Calculated properties

amorphous mixed oxide of indium, gallium and zinc in the atomic proportions 1:3:2, O atom (bonded to 3 Ga; 2.82 Å from the defect) at an O vacancy holding one H (charge +1; as H on metal; the missing O was bonded to 2 Ga and 1 Zn; nearest metals Ga at 1.7 Å, Zn at 1.9 Å, Ga at 2.1 Å, Ga at 2.9 Å and In at 3.5 Å)
functional: r2SCAN
remark: such values missed their lab check; a learned potential made the glass
nuclear quadrupole coupling constant C_Q of ¹⁷O: 5.57 MHz
η (EFG): 0.18

C$_{2}$H$_{4}$ on unpassivated, bare Ta(110), undissociated, 0.81 molecules/nm²
functional: rev-vdW-DF2
remark: the same calculation in r2SCAN+rVV10 missed its lab check; at best metastable, as a reacted form is lower in r2SCAN+rVV10
adsorption energy, negative when adsorption is favourable: -2.06 eV

gas-phase dissociative ionization e⁻ + Ta(NtBu)(NEt2)2 → Ta(NEt2)2 + NtBu⁺ (rearranged) + 2 e⁻
functional: ωB97M-V//ωB97X-D3(BJ)
remark: not checked against measurements
thermodynamic threshold (T = 0 K): 11.86 eV

reaction RuCp2(g) + 2 HCHO(g) → Ru(s) + 5 C2H2(g) + 2 CO(g) + 2 H2(g)
functional: rev-vdW-DF2
remark: this method missed its lab check, putting depositions too far uphill
ΔE$_{elec}$ of reaction: 11.38 eV
Gibbs reaction energy at 200 °C, all gases at 1 bar each: 6.02 eV
Gibbs reaction energy at 300 °C, all gases at 1 bar each: 5.07 eV
Gibbs reaction energy at 400 °C, all gases at 1 bar each: 4.10 eV

low-density a-InGaZnO$_{4}$ (ρ = 5.53 g/cm³), O atom (bonded to 2 In and 1 Zn; 3.09 Å from the defect) at an O vacancy (charge 0; the missing O was bonded to 3 In and 1 Zn; nearest metals In at 1.7 Å, Zn at 2.0 Å, In at 2.5 Å, In at 2.9 Å and In at 2.9 Å)
functional: r2SCAN
remark: such values missed their lab check; a learned potential made the glass
nuclear quadrupole coupling constant C_Q of ¹⁷O: 5.78 MHz
η (EFG): 0.40

Si(110) surface with every top-layer Si atom singly H-terminated, reaction Si-H* + SiMe3(NMe2) → Si-SiMe3* + HNMe2 (ligand exchange on a hydrogen-ended surface), surface supercell of 1.25 nm²
functional: rev-vdW-DF2//r2SCAN+rVV10
remark: not checked against measurements
reactant adsorption energy (negative if bound): -0.43 eV
reaction energy ΔE, separated reactants → separated products: 0.31 eV
energy of the adsorbed products relative to the separated reactants, before desorption: 0.00 eV
desorption energy of the gaseous product: 0.32 eV

monoclinic HfO2 (P21/c), interstitial Ni, charge +3, spin 1/2, about C1 symmetry, nucleus: Ni with 4 O at 1.83 Å and 2 Hf at 2.56 to 2.61 Å, part of the defect and with the most spin
functional: r2SCAN on HSE06 geometries
remark: transition-metal guests' couplings missed their lab check; much of the isotropic part may be the PAW potential's error; the orbital term is left out, and may be large
⁶¹Ni isotropic hyperfine coupling constant a$_{iso}$: -127 MHz

bare (111) face of copper, reaction RuO4 → RuO3* + O* at a full inhibitor layer of methanethiol (bound by MeSH → CH3S* + ½ H2; 6.1 per nm²), supercell area of 1.48 nm²
functional: r2SCAN+rVV10
reacting Ru-O distance at the transition state: 2.49 Å
reacting Ru-Cu distance at the transition state: 2.81 Å
reacting O-Cu distance at the transition state: 2.14 Å

the reactant complex of the gas-phase reaction Al(CH3)3 + SiH(NH2)3 → AlH(CH3)2 + Si(CH3)(NH2)3, singlet; second reactant: a molecular model of a hydride on nitride; surface modeled: silicon nitride
functional: ωB97X-D3(BJ)
ΔS(298 K, 1 bar) relative to separated reactants: -177.2 J/(mol K)
length of the additional Al-N bond between the two reactants: 2.07 Å
Al-N MBO (additional reactant–reactant bond): 0.49
net charge of the first reactant fragment from Hirshfeld population analysis: -0.30 e

zinc-blende GaAs (F-43m), interstitial Cu
functional: DD-RSH-CAM
remark: a lower state may be missing; this method missed its lab check
maximum stable charge state: 1 e
q$_{min}$ (lowest stable charge state): 0.00 e

ZrSiTe (P4/nmm), crystal structure from r2SCAN
functional: PBEsol
remark: without dispersion, so weakly bound layers or chains may lie too far apart
(ρ₀λ)_a, constant mean free path: 20.6 ×10⁻¹⁶ Ω m²
(ρ₀λ)_c, constant mean free path: 153 ×10⁻¹⁶ Ω m²
ρ×λ figure of merit (constant mean free path, from the isotropic average of the conductivity tensor): 29.0 ×10⁻¹⁶ Ω m²

oxygen interstitial (O_i) in a-In-Ga-Zn-O with In:Ga:Zn = 5:1:3, at a site where it rests at charge 0 as a peroxide ion, with O bonded to In at 2.17 Å, In at 2.21 Å, and O bonded to Zn at 2.00 Å, Zn at 2.07 Å, Zn at 2.19 Å
functional: HSE06
remark: a learned potential made the glass; not checked against measurements, and a related check on crystals missed; a single hole may be bound too weakly; one site in one model
(0/-) thermodynamic transition level below the conduction band edge: 0.82 eV
(-/2-) thermodynamic transition level below the conduction band edge: 1.02 eV
(0/-) thermodynamic transition level above the valence band edge: 1.29 eV
(-/2-) thermodynamic transition level above the valence band edge: 1.09 eV

hexagonal La$_{2}$O$_{3}$, gadolinium substitutional on lanthanum, atoms exchanged with reservoirs of the pure elements
functional: rev-vdW-DF2 with HSE06 band edges
remark: the guest's 4f shell is frozen; not checked against measurements
midgap formation energy: 0.07 eV
ground-state defect charge for E$_{F}$ − E$_{V}$ = E$_{g}$/2: 0.00 e

carbon interstitial at the coincident-site interface joining RuAl(110) to the Ta-terminated WC-type TaN(0001) face, 1.51 nm² of interface per solute atom, surface cell ratio 6:10, relative rotation 24.7°, residual TaN strain 1.6% / -0.5%
functional: r2SCAN
remark: not checked against measurements; an idealized interface, with no sites tried inside the TaN
energy of the solute at its most stable segregation site minus that at an interstitial site in bulk RuAl: -1.26 eV

zinc-blende GaP (F-43m), As on Ga's site, charge +2, no free-carrier scattering, 1e20 defects/cm³
functional: r2SCAN + T-matrix and Boltzmann transport
remark: this method missed its lab check on dopants that give free carriers; the defect's scattering is probably a little low
lattice thermal conductivity (LTC) at T = 200 K: 124 W/m-K
lattice thermal conductivity (LTC) at T = 400 K: 59.1 W/m-K
lattice thermal conductivity (LTC) at T = 600 K: 37.5 W/m-K

the gas-phase dissociative electron attachment e⁻ + InMe(OH2) → In(OH2) + CH3⁻
functional: CCSD(T)//ωB97X-D3(BJ)
remark: not checked against measurements
thermodynamic threshold (T = 0 K): 2.26 eV